With r2SCAN meta-GGA, we obtain for C bound to the Si vacancy in CoSi (P213) (relative to the defect-free crystal, C adjacent to 7 Co, CH4 as C source and H2 as by-product, pure Si as reservoir for the removed Si) (remark: not checked against measurements) a solution energy (without zero-point energy) of 5.41 eV and a solution energy (with zero-point energy) of 4.80 eV.
Calculations on the aqueous conversion of [Co(NO3)2(H2O)3] (distorted pentagonal bipyramidal, quartet, ligand bound by 4 O) to [Co(NO3)2(H2O)4] (octahedral, quartet, ligand bound by 2 O) (balanced by liquid water; ligand, in any protonation state: nitrate) with PBE0-D3(BJ)/SMD//B3LYP-D4 with no outer waters (remark: not checked against measurements) yield a standard Gibbs energy change at 25 °C of 0.5 kJ/mol.
Calculations on Co on Zn's site in wurtzite ZnO (P63mc) (in its lowest form at each charge) with DD-r2SCAN (remark: not checked against measurements) yield a relaxation volume (charge +1, Fermi level at the valence band top) of 1.1 Å³, a relaxation volume (charge +1, Fermi level at the conduction band bottom) of 3.5 Å³, a slope of the formation energy with tensile biaxial strain in the (001) plane (charge +1, Fermi level at the valence band top) of -28 meV/%, a slope of the formation energy with tensile strain under uniaxial stress along [100] (charge +1, Fermi level at the valence band top, minimum over orientations) of -11 meV/% and a slope of the formation energy with tensile strain under uniaxial stress along [100] (charge +1, Fermi level at the valence band top, maximum over orientations) of -1 meV/%.
Calculations on the reaction O-H* + HfCp2Cl2 → O-Hf(C5H5)Cl2* + CpH (HfCp2Cl2 = dichlorobis(cyclopentadienyl)hafnium) at a full inhibitor layer of acetic acid (bound by AcOH + OH* → C2H3O2* + H2O; 3.4 per nm²) on a-SiO2 with a surface OH coverage of 4.1 per nm² (1.45 nm² supercell) with r2SCAN+rVV10 (remark: a spectator ligand has slipped on or left its metal; one patch of a glass that a learned potential made; the slab has a lower form) yield a reacting H-C distance at the transition state of 1.32 Å, a reacting Hf-O distance at the transition state of 2.43 Å, a reacting O-H distance at the transition state of 1.35 Å, a reacting Hf-C distance at the transition state (shortest of 5) of 2.50 Å and a reacting Hf-C distance at the transition state (longest of 5) of 2.66 Å.
With r2SCAN+rVV10, we obtain for an m-HfO2 (111) slab in vacuum (P21/c, 2 cation layers) (unpassivated) (remark: not checked against measurements) a mean bond length in cation layer 1 (counted from the surface, mean of both faces) of 2.098 Å.
With transition-state theory on r2SCAN+rVV10, we obtain for the reaction MoCl5 → MoCl4* + Cl* at a full inhibitor layer of acetic acid (bound by AcOH + OH* → C2H3O2* + H2O; 5.4 per nm²) on a-Al2O3 with a surface OH coverage of 7.2 per nm² (10 Pa gas pressure, 1.11 nm² cell) (remark: not checked against measurements; from a constrained structure, not a true saddle; one patch of a glass that a learned potential made; the reference layer relaxed to a lower form; the slab has a lower form; with estimated vibrations) a log10 of the prefactor of the reaction from the adsorbed state in s⁻¹ (400 °C) of 13.2 and a log10 of the rate constant of the reaction from the adsorbed state in s⁻¹ (400 °C) of -16.6.
Calculations on the reaction ScCl* → Sc* + Cl* on Sc/Si-terminated ScSi(010) (axes c < a < b) with r2SCAN+rVV10//rev-vdW-DF2 (remark: this method puts whole depositions too far uphill; the program warned about an electronic state) yield a reaction energy (each species adsorbed separately) of 0.74 eV.
With RPBE//rev-vdW-DF2, we obtain for AlH(CH3)2F on Al-terminated RuAl(100) with 13.0 F atoms per nm² preadsorbed (surface cell area 1.07 nm²) (remark: the same calculation in rev-vdW-DF2 missed its lab check on clean surfaces; the surface itself rearranges; the layer rearranges into a higher form than its reference, and a lower one may exist) a formation energy (against Al(s), CH4(g), HF(g) and H2(g)) of 1.21 eV.
With ωB97M-V/SMD//B3LYP-D4, we obtain for the intermediate in the aqueous cleavage of the Si-O bond of Si(OSi(OH)3)(OH)2-OSi(OH)3 (a cluster model of SiO2) by F⁻ (3 further explicit waters, etchant at 1 mol/L, associative path; at this point: adduct) a Si-O Wiberg bond order (bond to the leaving group) of 0.54, an intrinsic atomic orbital charge on the central Si of 1.91 e, an intrinsic atomic orbital charge on the leaving O of -1.05 e and a Si-F Wiberg bond order (new bond) of 0.48.
Calculations on gaseous GaOF (name: fluorooxogallium) with ωB97M-V without VV10//ωB97X-D3(BJ) yield a dipole moment of 2.61 D.
Calculations on AlFI3(ads) on Al3Ta(110) with Al termination with rev-vdW-DF2 (remark: an adsorbate has partly split; some starts fell apart, so it may be short-lived) yield a net Bader charge on the adsorbate of -1.51 e, a work function change on adsorption (one adsorbate per 1.4 nm²) of 0.81 eV and a highest harmonic wavenumber of the adsorbate of 737 cm-1.
With B2GP-PLYP-D3(BJ)//ωB97X-D3(BJ), we obtain for the gas-phase DEA channel GeCl2(PH3) + e⁻ → GeCl2⁻ + PH3 (remark: not checked against measurements) a thermochemical threshold energy at 0 K of -0.98 eV.
With r2SCAN meta-GGA, we obtain for PdLi2Sb (F-43m) (r2SCAN-optimized geometry) a ballistic conductance per area (across the (001) plane) of 0.624 ×10¹⁵ S/m², a ballistic conductance per area (across the (110) plane) of 0.632 ×10¹⁵ S/m² and a ballistic conductance per area (across the (111) plane) of 0.659 ×10¹⁵ S/m².
With r2SCAN+rVV10, we obtain for NaCl-type Ga0.75Sc0.25N with In substituting 2.08% of the cations (stress-free, Ga35Sc12InN48 SQS supercell, one configuration) an effective coordination number of Ga of 5.9, a mean bond length of Ga of 2.127 Å, an effective coordination number of Sc of 6.0, a mean bond length of Sc of 2.194 Å, an effective coordination number of In of 5.9 and a mean bond length of In of 2.220 Å.
With HSE06 ΔSCF on r2SCAN geometries, we obtain for a pair made of Y substituting for Zr and interstitial H in ordered Hf0.5Zr0.5O2 (Pc) (polar orthorhombic phase, Hf and Zr in alternate (001) planes, charge 0, atom: O with 1 H at 0.98 Å, 2 Hf at 2.14 to 2.22 Å and 1 Y at 2.41 Å, 1.0 Å from the defect) (remark: such values missed their lab check) a core-level O 1s binding-energy shift (relative to the same site in the perfect crystal) of 2.38 eV and a core-level O 1s binding-energy shift (relative to the mean over O's sites in the perfect crystal) of 2.14 eV.
Calculations on Li on Si's site in MoSi2 (I4/mmm) (rich limits set by the pure elements or spontaneous vacancies, ignoring other compounds) with r2SCAN meta-GGA (remark: not checked against measurements; may not be converged with the cell's size) yield a solution energy (Mo-rich, Li from bulk Li) of 0.25 eV and a solution energy (Si-rich, Li from bulk Li) of 0.96 eV.
Calculations on Ta diffusion along the Σ9 (221)[1-10] symmetric tilt grain boundary in fcc Cu with RPBE (remark: the same calculation in r2SCAN missed its lab check) yield a segregation energy from its most stable site in bulk Cu (negative if bound) of -0.18 eV.
With optB88-vdW//rev-vdW-DF2, we obtain for RhCl(CO)2(ads) → RhCl(CO)(ads) + CO(ads) on mixed-terminated (Al/Rh) RhAl(110) (remark: this method puts whole depositions too far uphill) a reaction energy (each species adsorbed separately) of -0.70 eV.
Calculations on the reaction GeH3(NiPr2)(g) → GeH3(g) + NiPr2(g) with PBE0-D3(BJ)//ωB97X-D3(BJ) (remark: not checked against measurements) yield a bond dissociation energy at 0 K of 2.79 eV.
Calculations on interstitial O at the coherent interface of C54 TiSi2(001) with O-terminated α-quartz SiO2(0001) (solute coverage of one atom per 0.59 nm², surface unit cells matched 1:1, relative rotation 0.1°, -2.9% and -3.4% strain on SiO2, a < b < c setting) with r2SCAN meta-GGA (remark: not checked against measurements; an idealized interface, with no sites tried inside the SiO2; the fracture surfaces are metastable; the host has moments that may be an artifact; the conductor would break within itself first; the bare oxygen-rich face may have a lower form) yield a free-surface segregation energy from an interstitial site in bulk TiSi2 (negative if bound) (solute on the TiSi2 fracture surface) of -3.66 eV.
With r2SCAN-D4/SMD//B3LYP-D4, we obtain for the aqueous oxidation of the Si-Si bond of SiH2-SiH2 in the ring SiH2(SiH2)3 (a cluster model of amorphous silicon) by H2O2 (microsolvated by 3 additional waters, 1 mol/L etchant, concerted oxidation) (remark: this method missed its lab check) a Gibbs energy of the reactant complex relative to the separated reactants (25 °C) of 28.1 kJ/mol, a Gibbs energy of the transition state relative to the separated reactants (2 Si-O bonds form, Si-Si breaks, O-O breaks and 3 H transfers, 25 °C) of 66.6 kJ/mol and a Gibbs energy of the product complex relative to the separated reactants (25 °C) of -497.2 kJ/mol.
Calculations on the gas-phase ligand exchange GeCl4 + Al(N(CH3)2)3 → GeCl3N(CH3)2 + Al(N(CH3)2)2Cl with transition-state theory with Eckart tunneling on PW6B95-D3(BJ)//ωB97X-D3(BJ) (remark: not checked against measurements; overstated, as the saddle lies below the reactants) yield a log10 of the rate constant in cm³ molecule⁻¹ s⁻¹ (100 °C, high-pressure limit) of -14.5, a log10 of the rate constant in cm³ molecule⁻¹ s⁻¹ (200 °C, high-pressure limit) of -14.6, a log10 of the rate constant in cm³ molecule⁻¹ s⁻¹ (300 °C, high-pressure limit) of -14.7 and a log10 of the rate constant in cm³ molecule⁻¹ s⁻¹ (400 °C, high-pressure limit) of -14.7.
Calculations on the gas-phase reaction ReO3H → ReO3 + H with a collision-limit estimate on ωB97M(2)//PBE0-D3(BJ) (remark: not checked against measurements) yield a log10 of an upper bound on the high-pressure rate constant in s⁻¹ (200 °C) of -20.8, a log10 of an upper bound on the high-pressure rate constant in s⁻¹ (300 °C) of -14.2 and a log10 of an upper bound on the high-pressure rate constant in s⁻¹ (400 °C) of -9.6.
Calculations on gaseous Al(CF3)⁻ (doublet, anion of: (trifluoromethyl)aluminium) with ωB97X-D3(BJ) yield a Al-C distance of 2.153 Å.